Within r²SCAN, HfN5Nb2Zr2 (R3m) (at a pressure of 12 GPa) is found to have a density of states N(E) averaged over approximately EF ± 0.2 eV of 0.325 states/eV per atom.
Within SCAN, Zr2TiPtSi4 (Pm) (-1% biaxial strain in the (100) plane) is found to have a density of states N(E) averaged over approximately EF ± 0.2 eV of 0.385 states/eV per atom.
SiC (carborundum) (P-6m2) was studied in GFN1-xTB (tight binding), where its density of states N(E) averaged over approximately EF ± 0.2 eV equals 0.404 states/eV per atom, its mean magnitude of the group velocity on the Fermi surface equals 5.701 10⁵ m/s and its total-energy difference E − E_P3m1 equals 1355 meV atom⁻¹.
NbV (Pm-3m) (on the lattice of NbW) was studied in rVV10, where its density of states N(E) averaged over approximately EF ± 0.2 eV equals 2.027 states/eV per atom, its mean magnitude of the group velocity on the Fermi surface equals 3.733 10⁵ m/s and its largest single-site spin moment (m_max) equals 0.000 μB.
Within GGA-PBE, Al2O6PbSn (Pmm2) (remark: doubtful) is found to have a density of states N(E) averaged over approximately EF ± 0.2 eV of 0.310 states/eV per atom.
F6MnW (R-3) (+0.8% biaxial strain parallel to (0001)) was studied in GGA-PBE, where its density of states N(E) averaged over approximately EF ± 0.2 eV equals 0.828 states/eV per atom, its spin polarisation near the Fermi level equals -100 % and its largest single-site spin moment (m_max) equals 4.518 μB.
Ge3Sn (R3m) (-1% biaxial strain parallel to (11-20)) was studied in LDA, where its density of states N(E) averaged over approximately EF ± 0.2 eV equals 0.069 states/eV per atom.
Al5Cu2Ni3 (P4/mmm) (+3% strain along [110], no Poisson relaxation) was studied in GGA-PBE (remark: doubtful: the k-mesh, or the interpolation on it, may be too coarse), where its density of states N(E) averaged over approximately EF ± 0.2 eV equals 0.279 states/eV per atom.
Within r²SCAN, AlB3P4 (Imm2) (remark: doubtful) is found to have a density of states N(E) averaged over approximately EF ± 0.2 eV of 0.035 states/eV per atom.
TaC (P-6m2) (on the lattice of TaN) was studied in optB88-vdW, where its density of states N(E) averaged over approximately EF ± 0.2 eV equals 0.744 states/eV per atom and its mean magnitude of the group velocity on the Fermi surface equals 4.017 10⁵ m/s.
GePd2Si (Pmm2) was studied in WC, where its density of states N(E) averaged over approximately EF ± 0.2 eV equals 0.408 states/eV per atom and its mean magnitude of the group velocity on the Fermi surface equals 7.011 10⁵ m/s.
Within PBEsol+D3(BJ), AgIn (P4/mmm) (+1% biaxial strain parallel to (110)) is found to have a density of states N(E) averaged over approximately EF ± 0.2 eV of 0.335 states/eV per atom and a mean magnitude of the group velocity on the Fermi surface of 12.33 10⁵ m/s.
Within GGA-PBEsol, GaSb (gallium(III) antimonide) (R-3m) (remark: doubtful) is found to have a density of states N(E) averaged over approximately EF ± 0.2 eV of 0.042 states/eV per atom.
N3Ta2V (P-62m) was studied in LDA, where its density of states N(E) averaged over approximately EF ± 0.2 eV equals 0.210 states/eV per atom.
Ga4SeTe5 (R-3m) was studied in r2SCAN+rVV10, where its density of states N(E) averaged over approximately EF ± 0.2 eV equals 0.331 states/eV per atom.
Within r²SCAN, WC-type molybdenum monophosphide is found to have a density of states N(E) averaged over approximately EF ± 0.2 eV of 0.372 states/eV per atom and a mean magnitude of the group velocity on the Fermi surface of 6.427 10⁵ m/s.